Calculated properties

| Compound | Space group | System | Theory | Remark | Formation energy [eV] |
|---|---|---|---|---|---|
| TiW | Pm-3m, #221 | point defect Ti_W^×, Ti-rich case, periodic cell with 32 atoms | MACE-MPA-0 (machine-learned potential) | - | 0.06 |
| Ir2MgSi | Fm-3m, #225 | point defect Mg_Si^×, 32-atom supercell, elemental reference states | r²SCAN | - | -0.93 |
| Ti | Fm-3m, #225 | point defect Ti_i^×, 27-atom supercell, elemental reference states | PET-OMAD-S (machine-learned potential) | - | 2.84 |
| BiSb3Te6 | P1 | neutral Te vacancy (site 5 of 6), 30-atom cell, from the pure elements | PBE+D3(BJ) | - | 1.54 |
| ordered HfGe0.5Si0.5O4 | I-4, #82 | point defect Va_O^× (next to 1 Si), 24-atom supercell, elemental reference states | SCAN | doubtful: it includes the strain energy of another functional's geometry | 6.45 |
| N2TaW | P3m1, #156 | point defect Va_W^×, -1.2% biaxial (0001) strain, 36-atom supercell, elemental reference states | SevenNet-0 (machine-learned potential) | - | -0.04 |
| ordered W0.5Mo0.5Te2 | P-6m2, #187 | point defect Va_Mo^×, -1.5% biaxial (0001) strain, 24-atom supercell, elemental reference states | PET-OMAD-S (machine-learned potential) | doubtful: it includes the strain energy of another functional's geometry | 2.67 |
| CCa2Si3 | R32, #155 | point defect Va_Ca^× (next to 4 C, 6 Ca and 10 Si), 24-atom supercell, elemental reference states | PET-OMat-S (machine-learned potential) | - | 1.28 |
| Al2As2InP | Imm2, #44 | point defect Al_As^× (next to 4 Al), 30-atom supercell, elemental reference states | RPBE+D3 | doubtful: it includes the strain energy of another functional's geometry | 3.69 |
| ordered Na0.5Li0.5NbO3 | R3, #146 | point defect Li_Nb^× (site 1 of 2), 40-atom supercell, elemental reference states | AM05 | doubtful: it includes the strain energy of another functional's geometry | 11.45 |
| AlGa5N6 | Cm, #8 | point defect Va_N^× (site 1 of 6), 36-atom supercell, elemental reference states | GGA-PBE | doubtful: it includes the strain energy of another functional's geometry | 4.37 |
| WMoC2 | Pmm2 | neutral W vacancy, 32-atom cell, from the pure elements | GGA-PBEsol | - | 6.65 |
| Al2ILa2 | P63/mmc, #194 | point defect Va_La^×, 30-atom supercell, elemental reference states | r²SCAN | - | 2.78 |
| ZrAs2 | Pnma | neutral As vacancy (8-fold site), 24-atom cell, As-rich | PET-MAD-S 1.6 (machine-learned potential) | - | 1.01 |
| FeCoB2 | Pmn21 | neutral Co vacancy, 32-atom cell, from the pure elements | GGA-PBE | - | 1.65 |
| Al5InSb6 | C222, #21 | point defect Va_Al^× (site 2 of 3), 24-atom supercell, elemental reference states | TPSS | doubtful: it includes the strain energy of another functional's geometry | 2.28 |
| InAl4P3As2 | R3m | neutral Al vacancy (site 1 of 4), 40-atom cell, from the pure elements | r²SCAN | doubtful | 4.47 |
| β-ZrSi | Cmcm | neutral Zr vacancy, 28-atom cell, Zr-rich | PET-MAD-S 1.6 (machine-learned potential) | - | 3.80 |
| Mg14SbSn | Amm2, #38 | point defect Sn_Mg^× (site 1 of 7), 32-atom supercell, elemental reference states | GGA-PBEsol | doubtful | -0.31 |
| Cd6Se5Te | P1, #1 | point defect Va_Cd^× (site 6 of 6), 24-atom supercell, elemental reference states | GGA-PBE | doubtful: it includes the strain energy of another functional's geometry | 2.96 |
| Ge3SiO8 | P2/m | neutral Ge vacancy (site 1 of 2), 48-atom cell, from the pure elements | PET-OMat-S (machine-learned potential) | - | 10.88 |
| B4C4CaPb | I422, #97 | point defect Pb_Ca^×, 40-atom supercell, elemental reference states | PET-MAD-S 1.6 (machine-learned potential) | - | 3.73 |
| ordered In1.5Ga0.5O3 | R3, #146 | point defect In_i^×, 40-atom supercell, elemental reference states | GGA-PBE | - | 5.01 |
| Ge5Se6Sn | Pm, #6 | point defect Va_Ge^× (site 3 of 3), 24-atom supercell, elemental reference states | GGA-PBEsol | - | 0.54 |